| Compound | Case | Theory | Remark | Result |
|---|---|---|---|---|
| bare β-Ga2O3(010) | C atom (bonded to H, N and C; one of 2 alike) of intact adsorbed pyridine, coverage 0.73 per nm² | r2SCAN+rVV10 | the surface is metastable, as it has a lower form | d_C-H 1.09 Å; d_C-N 1.35 Å; C–C bond length 1.38 Å; Δz above the uppermost heavy atom of the adsorbate-free surface 1.8 Å |
| O3 adsorbed on Ge(111), with one H on each top Ge atom | coverage 0.80 per nm², intact | r2SCAN+rVV10 | at best metastable, as a reacted form is lower in r2SCAN+rVV10 | q_ads (Bader, net) -0.77 e; adsorbate-induced shift of the vacuum level 0.48 eV; adsorbate spin magnetic moment from Hirshfeld partitioning (absolute value) 0.96 μ_B |
| SiO2 on Si0.75Ge0.25(110) strained to Si | Si atom (bonded to 4 Si at 2.35 to 2.42 Å; 1.3 Å from the defect's centre; 0.5 Å into the Si0.75Ge0.25 from the interface) at an O vacancy (charge 0; 0.6 Å into the amorphous SiO2 from the interface) in a stack | PBEsol ΔSCF on HSE06 geometries | atoms' shifts narrowly missed their lab check; one small model of the interface; the frozen core made Si's shifts 12% too large in test molecules | XPS binding-energy shift of Si 2p from the same atom's defect-free value -0.57 eV; contribution of initial-state effects to the silicon 2p XPS shift compared with the same atom without the defect -0.34 eV; final-state term of ΔEB(Si 2p) relative to the same atom in the defect-free model -0.23 eV |
| SnS-type monolayer of PbSnSe2 (Sn and Se above, Pb and Se below) | initialized with a polar distortion and relaxed | PBEsol | not checked against measurements | Z_eff per metal atom over its polar displacement 5.5 e |